First-principles data

DD-PBE0 on HSE06 geometries gives C on O's site next to S on O's site in beta-Ga2O3 (C2/m) (charge +1, spin 1/2, on the O site with 3 Ga at a mean 1.91 Å and the O site with 3 Ga at a mean 1.91 Å, about C1 symmetry, nucleus: Ga with 3 O at 1.80 to 1.82 Å and 1 S at 2.23 Å, 3.14 Å from the atom with the most spin) (remark: this charge is never the stable one) a C_Q(⁶⁹Ga) of 29.8 MHz and a net spin within the atom's Voronoi cell of 0.009 electrons.
DD-PBE0 on HSE06 geometries gives an indium atom occupying a gallium lattice site next to a lithium atom occupying a gallium lattice site (InGa–LiGa) in wurtzite GaN (P6_3mc) (charge -1, spin 1/2, about Cs symmetry, nucleus: Ga with 4 N at 1.88 to 1.97 Å, 3.85 Å from the atom with the most spin, mean of 2 alike) a C_Q(⁶⁹Ga) of -19.9 MHz and a net spin within the atom's Voronoi cell of -0.001 electrons.